Simulation summary

[r²SCAN+rVV10] LiTi2S4 (P3m1): sliding barrier ΔE_slide = 1.05 meV/Å^2, interlayer sliding barrier (at the harder gap if there are two) = 1.05 meV/Å^2